Q: What does SCAN give for a neutral missing gallium atom in ScNi4Ga (F-43m, #216) (24-atom cell, from the pure elements) (remark: doubtful: it includes the strain energy of another functional's geometry)?
A: The formation enthalpy is 2.2 eV.

Q: What does PET-OMAD-S (machine-learned potential) give for a neutral missing oxygen atom (site 1 of 3) in magnesia (Ibam, #72) (48-atom cell, Mg-rich)?
A: The formation enthalpy is 1.3 eV.